Computed values

SnZnTi₄N₂ (P6̄m2), biaxially strained by +0.5% in the (0001) plane by DFT (LDA) -> density of states N(E) averaged over approximately E_F ± 0.2 eV 0.569 states/eV per atom, energy difference ΔE with respect to the unstrained lattice 0.402 meV per atom, average in-plane stress (tensile positive) 1.424 GPa
NbMo3N4 (P-6m2), +1% biaxial strain in the (10-10) plane by DFT-PBEsol -> density of states N(E) averaged over approximately E_F ± 0.2 eV 0.348 states/eV per atom, energy difference ΔE with respect to the unstrained lattice 4.579 meV per atom, average in-plane stress (tensile positive) 7.499 GPa
MoBiCrSb₃ (Pm), ε_[100] = +2.4%, uniaxial by DFT-PBE -> density of states N(E) averaged over approximately E_F ± 0.2 eV 0.784 states/eV per atom, DOS spin polarization near E_F -17.13 %, maximum spin magnetic moment on a single atom 2.957 μ_B
Pt2InAs (Pmn21) by DFT-r2SCAN -> density of states N(E) averaged over approximately E_F ± 0.2 eV 0.276 states/eV per atom
Si₂CGe (P3m1), ε_[0001] = -1.2%, uniaxial by WC -> density of states N(E) averaged over approximately E_F ± 0.2 eV 0.212 states/eV per atom, mean carrier speed at the Fermi energy 4.739 10⁵ m/s
Ag3In3SnSb (Pm), +2.4% biaxial strain in the (010) plane by r2SCAN+rVV10 (remark: doubtful) -> density of states N(E) averaged over approximately E_F ± 0.2 eV 0.351 states/eV per atom
B2 MnNi by DFT-PBEsol -> density of states N(E) averaged over approximately E_F ± 0.2 eV 0.746 states/eV per atom, mean carrier speed at the Fermi energy 3.578 10⁵ m/s, DOS spin polarization near E_F -64.10 %, maximum spin magnetic moment on a single atom 3.382 μ_B
W₆Ta (Fmmm) by DFT-PBEsol -> density of states N(E) averaged over approximately E_F ± 0.2 eV 0.394 states/eV per atom
InCuCo (P3m1) by DFT-r2SCAN -> density of states N(E) averaged over approximately E_F ± 0.2 eV 0.700 states/eV per atom
ordered W₀.₅Mo₀.₅ (Imma), +2.4% uniaxial deformation along [010], cell otherwise fixed by DFT-PBEsol -> density of states N(E) averaged over approximately E_F ± 0.2 eV 0.545 states/eV per atom, energy difference ΔE with respect to the unstrained lattice 12.96 meV per atom, σ_uniaxial (tensile > 0) 11.00 GPa
MoTi₂HfN₄ (P3m1), at 4.5 GPa by DFT-PBE -> density of states N(E) averaged over approximately E_F ± 0.2 eV 0.574 states/eV per atom
CuGaAsCl, sheet, on the lattice of CuScAsCl by DFT-PBE -> density of states N(E) averaged over approximately E_F ± 0.2 eV 0.659 states/eV per atom
TlAl2CAs (P4mm) by DFT-PBEsol (remark: doubtful) -> density of states N(E) averaged over approximately E_F ± 0.2 eV 0.107 states/eV per atom
WTi₂Si₂Ge₄ (C2), +2.4% uniaxial deformation along [010], cell otherwise fixed by optB88-vdW -> density of states N(E) averaged over approximately E_F ± 0.2 eV 0.318 states/eV per atom
V₂YLaO₆ (P4/mmm) by DFT-PBE -> density of states N(E) averaged over approximately E_F ± 0.2 eV 0.695 states/eV per atom, DOS spin polarization near E_F 53.32 %, maximum spin magnetic moment on a single atom 1.114 μ_B
ZrHfCN (R3m), biaxially strained by +2% in the (0001) plane by DFT-PBE -> density of states N(E) averaged over approximately E_F ± 0.2 eV 0.249 states/eV per atom, mean carrier speed at the Fermi energy 8.181 10⁵ m/s, energy difference ΔE with respect to the unstrained lattice 15.47 meV per atom, average in-plane stress (tensile positive) 9.727 GPa